Computed values

- HfZr2N3 [I4/mmm]: LDA DOS near E_F (about ±0.4 eV) 0.300 states/eV per atom
- honeycomb Na2IrO3: WC DOS near E_F (about ±0.4 eV) 0.463 states/eV per atom, spin polarization around the Fermi energy -45.33 %, largest atomic spin magnetic moment 0.462 μ_B [observed: ordered moment 0.22 μB (for Ir, zigzag order, neutron diffraction)]
- ordered W1.5Mo0.5Ru [Amm2]: revPBE (remark: doubtful: the average over energy may be far from the value at the Fermi level itself, and can even change the other way) DOS near E_F (about ±0.4 eV) 0.834 states/eV per atom
- Ag2Ta2S3Te3 [Amm2]: r2SCAN DOS near E_F (about ±0.4 eV) 0.152 states/eV per atom
- Ag6AlBi [Pmm2], magnesium replacing aluminum, 1 in every 4 substituted: PBE DOS near E_F (about ±0.4 eV) 0.278 states/eV per atom
- epsilon-FeSi-type NiSi: revPBE DOS near E_F (about ±0.4 eV) 0.385 states/eV per atom
- Ga3AsSb2 [P3m1], sulfur replacing antimony (site 2 of 2), 1 in every 8 substituted: WC DOS near E_F (about ±0.4 eV) 0.117 states/eV per atom
- β-Ag2Te [P2_1/c]: PBEsol DOS near E_F (about ±0.4 eV) 0.139 states/eV per atom
- ordered K0.25Rb0.75Bi2 [P-4m2]: r2SCAN+D3(BJ) DOS near E_F (about ±0.4 eV) 0.500 states/eV per atom
- FeNi3Si2 [Amm2]: PBEsol DOS near E_F (about ±0.4 eV) 0.709 states/eV per atom, ΔH_mix relative to Fe2Si (I4/mmm) and Ni2Si (I4/mmm) 53.33 meV/atom
- ordered Pt2Ge0.5Si0.5 [C2/m]: PBE DOS near E_F (about ±0.4 eV) 0.276 states/eV per atom
- Ti2CrN3 [P-3m1]: PBEsol DOS near E_F (about ±0.4 eV) 0.480 states/eV per atom, spin polarization around the Fermi energy 9.50 %, largest atomic spin magnetic moment 2.037 μ_B
- Zr2Sn6AsTe15 [R3m]: PBEsol DOS near E_F (about ±0.4 eV) 0.582 states/eV per atom
- PtSe2, bismuth replacing platinum in a sheet, 25% Bi-doped: PBE DOS near E_F (about ±0.4 eV) 0.211 states/eV per atom
- InGaAsSb [P3m1], lead replacing gallium, 1 in every 9 substituted: PBE DOS near E_F (about ±0.4 eV) 0.190 states/eV per atom
- ordered Hf0.5Zr0.5N [P4/mmm], tungsten replacing zirconium, biaxial ε_∥ = -0.8% on (001), doping level 1/8: revPBE (remark: doubtful) DOS near E_F (about ±0.4 eV) 0.302 states/eV per atom
- ordered Sn0.375Si0.125Ge0.5 [P3m1]: RPBE (remark: doubtful) DOS near E_F (about ±0.4 eV) 0.156 states/eV per atom
- PtHg4 [Im-3m], neutral Hg vacancy, 25-atom cell: PBE DOS near E_F (about ±0.4 eV) 0.270 states/eV per atom
- Al3Ag [Pm-3m]: PBE DOS near E_F (about ±0.4 eV) 0.357 states/eV per atom, isotropically averaged Drude plasma energy 10.24 eV, orientation-averaged ρλ product 6.724 10⁻¹⁶ Ω m²
- WGeSi [Cm], gallium replacing germanium (site 2 of 5), 1 in every 15 substituted: r2SCAN DOS near E_F (about ±0.4 eV) 0.168 states/eV per atom
- PtNiS2 [R3m], neutral nickel-on-sulfur antisite defect (next to 3 Ni), supercell size: 28 atoms: rev-vdW-DF2 DOS near E_F (about ±0.4 eV) 0.598 states/eV per atom
- NbMo3CN3 [P3m1], neutral Nb-on-Mo antisite (site 1 of 3), 32-atom cell: PBEsol (remark: doubtful: the average over energy may be far from the value at the Fermi level itself, and can even change the other way) DOS near E_F (about ±0.4 eV) 0.345 states/eV per atom
- TaTiW2 [P2/m]: r2SCAN DOS near E_F (about ±0.4 eV) 0.999 states/eV per atom
- Ti3CN2 [C2/m], neutral titanium vacancy (site 2 of 4), supercell size: 36 atoms: r2SCAN DOS near E_F (about ±0.4 eV) 0.283 states/eV per atom
- AgHf2Sb3 [P-4m2]: r2SCAN (remark: doubtful: the average over energy may be far from the value at the Fermi level itself, and can even change the other way) DOS near E_F (about ±0.4 eV) 0.433 states/eV per atom
- C14 Laves phase NbFe2 [P6_3/mmc]: PBEsol (remark: doubtful) DOS near E_F (about ±0.4 eV) 1.298 states/eV per atom, spin polarization around the Fermi energy 1.54 %, largest atomic spin magnetic moment 0.965 μ_B
- ordered NiGe0.25Si0.75 [Pmm2]: LDA DOS near E_F (about ±0.4 eV) 0.317 states/eV per atom
- TaNbW2S8, sheet: WC DOS near E_F (about ±0.4 eV) 0.422 states/eV per atom
- rock-salt TiN [Fm-3m]: r2SCAN DOS near E_F (about ±0.4 eV) 0.409 states/eV per atom
- FeNi2B3 [C2/m]: PBE DOS near E_F (about ±0.4 eV) 0.449 states/eV per atom, spin polarization around the Fermi energy -16.43 %, largest atomic spin magnetic moment 0.710 μ_B
- Fe [I4/mmm]: r2SCAN DOS near E_F (about ±0.4 eV) 1.068 states/eV per atom, largest atomic spin magnetic moment 2.415 μ_B [observed: Fe (γ (fcc)): ordered moment 0.7 μB (for Fe, precipitates in fcc copper, 1.5-4.6 K, neutron diffraction)]
- TaVC2 [R-3m], lead replacing tantalum, 1 in every 7 substituted: PBEsol DOS near E_F (about ±0.4 eV) 0.410 states/eV per atom